Computed values

gaseous Ru(CO)(PMe3) (name: carbonyl(trimethylphosphine)ruthenium) was studied in ωB97M-V//ωB97X-D3(BJ), where its phosphorus 3p content of the orbital containing the added electron in the relaxed negative ion equals 12 %, its carbon 2p content of the orbital containing the added electron in the relaxed negative ion equals 10 %, its carbon 2s content of the orbital containing the added electron in the relaxed negative ion equals 7 % and its fraction of the relaxed anion's excess-electron orbital outside the occupied free-atom shells equals 14 %.